{"formula": "tetragonal SrFe2P2", "sg": "I4/mmm", "xc": "r2SCAN+rVV10", "density [g/cm³]": 4.98, "energy above competing phases [meV/atom]": -83, "cohesive energy [eV/atom]": 4.57, "states at Fermi level [per eV per atom]": 0.14}